Formula  Symmetry  System  Method  Net moment [μB/atom]  measured
Ba4Hf3RuO12  P4/mmm, no. 123  -  PBEsol  0.07  -
D03 triiron silicide  -  collinear AFM, moments changing sign from one (110) plane to the next  PBEsol+SOC  0.00  Fe3Si (D0_3, Fm-3m): saturation moment per atom 1.15 μB (polycrystal, 300 K, MPMS magnetometry)